Calculated properties

r²SCAN predicts that VN (space group P63/mmc) has a near-Fermi-level density of states (DOS, window half-width ≈ 0.4 eV) of 0.445 states/eV per atom.
PET-OMAD-S (machine-learned potential) predicts that TaVN2 (space group Pmm2) (-2% uniaxial strain along [100]) (remark: without LO-TO splitting) has a highest phonon wavenumber at q = 0 (without LO–TO splitting) of 648 cm-1.
GGA-PBEsol gives MnMoN₂ (space group P6̄m2, No. 187) (under an applied pressure of 9 GPa) a near-Fermi-level density of states (DOS, window half-width ≈ 0.4 eV) of 0.481 states/eV per atom and a maximum spin magnetic moment on a single atom of 1.927 Bohr magnetons.
GGA-PBEsol predicts that Mg₄AsF₅ (space group P31m, No. 157) (remark: doubtful: the cell's symmetry or starting geometry may have kept it from a lower structure) has an electron band mass of 0.34 m₀.